molybdenum (Mo) [Im3̄m], Ta_Mo + N_i defect complex, separated by 1.96 Å, 4 host atoms adjacent to both, 5 Mo around N, 108-site supercell by r2SCAN -> d_min(N-Mo) 1.91 Å